First-principles data

formula, symmetry, system, theory, remark, magnetic moment per atom [μB/atom], experiment
FeI3O9, #173, -, PBEsol+U, not the ground state, 0.38, -
Fe2CuNi, R-3m, -, vdW-DF-cx, -, 1.36, -
rhombohedral BiFeO3, #161, -, PBEsol, not the ground state, 0.78, "BiFeO3 (perovskite): saturation moment per atom 0.01 μB (in a saturating field, 5 K, weak ferromagnetism of canted antiferromagnet, epitaxial film, SQUID magnetometry)"
CrV3O6, R3, -, BLYP, -, 0.12, -
A-Gd2O3, -, "(0001) biaxial strain, ε_∥ = +2%, ε_⊥ = 0", WC+U, -, 2.80, -
Ca2FeCoO5, Cc, -, r2SCAN, -, 0.00, -
tetragonal FeTe, P4/nmm, -, LDA, -, 0.69, -
SbVSe4, #187, -, optB88-vdW, -, 0.15, -
Y2CoAg, #123, in the Ca2CoAg lattice, PBEsol, -, 0.15, -
CuNi5F12, Cmmm, -, PBE+U, -, 0.06, -
WVS2Se2, #156, -, PBEsol, -, 0.08, -
schafarzikite-type NiSb2O4, -, -, r2SCAN, not the ground state, 0.29, -
DyRuSi, #62, in the DyCoSi lattice, PBE, -, 1.65, -
perovskite YCrO3, -, -, PBE, not the ground state, 0.60, -
BiFeTa2O8, #8, -, PBEsol, -, 0.42, -
Ni4TiSiO8, #216, -, HSE06, -, 0.57, -